Calculated properties

Formula & Space group & Functional & Result \\
\hline
HfZr2Al4C6 & R-3m & r2SCAN meta-GGA & shortest Al–C bond length 1.94 Å; shortest Hf–C bond length 2.34 Å; shortest Zr–C bond length 2.35 Å \\
La5Sb4As & I4/mmm & r²SCAN+rVV10 & EFG tensor eigenvalue V$_{zz}$ for As -2.90 ×10²¹ V/m²; As-site field-gradient asymmetry parameter 0.00; magnitude of the As quadrupole coupling constant 21.8 MHz; highest As NQR frequency 10.9 MHz \\
BaCuZnGa2 & I-4m2 & r2SCAN meta-GGA & B$_{0}$ 54 GPa \\
Mg$_{4}$NiPt$_{3}$ & I4/mmm, no. 139 & r2SCAN meta-GGA & plasma frequency 6.44 eV; square root of the mean-square Fermi velocity 8.45 ×10⁵ m/s; ρλ 10.6 ×10⁻¹⁶ Ω m²; minimum plasma energy ħω_p 5.42 eV; maximum plasma frequency 6.90 eV; figure of merit ρλ along the optimal transport axis 8.80 ×10⁻¹⁶ Ω m² \\
Cu$_{4}$Au$_{4}$Ga & I4/mmm, no. 139 & r2SCAN meta-GGA & magnitude of the Ga quadrupole coupling constant 3.28 MHz; highest Ga NQR frequency 1.64 MHz \\
Pb$_{2}$BiFeO$_{6}$ & C2/m, no. 12 & r²SCAN+U & conduction-band effective mass 0.69 m₀ \\
RbTe$_{2}$O$_{6}$ & Fd$\bar{3}$m, no. 227 & r2SCAN meta-GGA & average Rb Bader charge 0.92 e; average Te Bader charge 3.22 e; average O Bader charge -1.23 e \\
(O$_{2}$)FeF$_{6}$ & P$\bar{1}$, no. 2 & HSE06 hybrid DFT & calculated electronic band gap 2.8 eV \\